According to rev-vdW-DF2, MoVSn2Se8 in Pm has a minimum first-shell distance around V of 2.449 angstrom and a longest V–neighbour distance in the first coordination sphere of 2.608 angstrom.